[ωB97M-V//ωB97X-D3(BJ)] gas-phase dissociation FeMe⁻ → Fe⁻ + CH3 (remark: not checked against measurements): dissociation energy at 0 K = 2.47 eV
[PBEsol on HSE06 geometries] wurtzite GaN [P63mc], vacancy of Ga, charge 0, spin 3/2, about C3v symmetry, nucleus: Ga with 4 N at 1.92 to 1.96 Å, 1.92 Å from the atom with the most spin, mean of 6 alike (remark: the isotropic part lacks core polarization): isotropic ⁶⁹Ga hyperfine coupling a = -26.3 MHz, axial ⁶⁹Ga hyperfine coupling b (A∥ = a + 2b) = -0.70 MHz
[harmonic transition-state theory on rev-vdW-DF2] cyclo[CH(SiI2)CHCHCHCH]* → cyclo[CH(SiI)CHCHCHCH]* + I* on Si-terminated RhSi(011) (MnP type, b < a < c) (remark: this method missed its lab check on barriers): log10 of the forward rate constant in s⁻¹ (200 °C) = 10.1, log10 of the forward rate constant in s⁻¹ (300 °C) = 10.5, log10 of the forward rate constant in s⁻¹ (400 °C) = 10.8, log10 of the backward rate constant in s⁻¹ (300 °C, per site at unit coverages) = 10.9
[LAK on r2SCAN geometries] indium zinc oxide (amorphous, 5 In per 1 Zn), O atom (bonded to 4 In; 2.91 Å from the defect) at an O vacancy holding one H (charge -1; as H on metal; the missing O was bonded to 3 In; nearest metals In at 1.9 Å, In at 2.0 Å, In at 2.4 Å, In at 2.7 Å and Zn at 4.0 Å) (remark: such values missed their lab check; a learned potential made the glass; the structure isn't a minimum in HSE06; it may ionize in a larger cell; metals trap two of the electrons, and in HSE06 such forms are almost never as stable as charge +1; the sign means little, as η is near 1): quadrupole coupling C_Q of ¹⁷O = 1.13 MHz
[r2SCAN] a-InGaZnO (In:Ga:Zn = 1:1:4), O atom (bonded to 1 In and 3 Zn; 3.80 Å from the defect) at an O vacancy holding two H (charge +2; as one H on metal and a hydroxyl; the missing O was bonded to 4 Zn; nearest metals Zn at 2.0 Å, Zn at 2.3 Å, Zn at 2.3 Å, Zn at 2.3 Å and Zn at 3.5 Å) (remark: such values missed their lab check; a learned potential made the glass): quadrupole coupling C_Q of ¹⁷O = -2.43 MHz, field-gradient asymmetry η = 0.78
[transition-state theory on rev-vdW-DF2//r2SCAN+rVV10] methylated amorphous SiO2 (a model of SiOCH), with 2.8 Si-CH3 and 1.4 OH per nm², reaction O-H* + Ru(dmbd)(CO)3 → O-Ru(CO)3(dmbd·H)* (Ru(dmbd)(CO)3 = tricarbonyl(2,3-dimethylbutadiene)ruthenium) at a full inhibitor layer of (dimethylamino)trimethylsilane (bound by SiMe3(NMe2) + H* → SiC3H9* + C2H7N; 0.7 per nm²), 1.45 nm² cell, gas at 10 Pa (remark: not checked against measurements; an unconfirmed saddle; one patch of a glass that a learned potential made; the slab may have a lower form; with estimated vibrations): log10 of the rate constant of the reaction from the adsorbed state in s⁻¹ (250 °C) = -4.5
[ωB97M-V//ωB97X-D3(BJ)] gas-phase dissociative ionization e⁻ + Si(NHtBu)2 → Si(NHtBu) + NHtBu⁺ (rearranged) + 2 e⁻ (remark: not checked against measurements): thermochemical threshold energy at 0 K = 8.95 eV
[r2SCAN + Landauer transport] Σ27 (552)[1-10] symmetric tilt grain boundary in CsCl-type RuAl (remark: this method missed its lab check on pure metals' clean boundaries): specific resistance of one spin channel alone (spin up) = 2.69 fΩ m², specific resistance of one spin channel alone (spin down) = 2.77 fΩ m²